DFT-PBEsol gives the (10-10) CaY3 surface [P6_3/mmc, no. 194] (slab thickness = 12.6 Å) an average DOS within approximately ±0.2 eV of the Fermi level of 1.979 states/eV per atom.
HSE03 predicts that Bi substituting for Te (next to 3 Ag and 1 Te) in Ag2Te2S [P-1] (1 in 12) has an average DOS within approximately ±0.4 eV of the Fermi level of 0.338 states/eV per atom.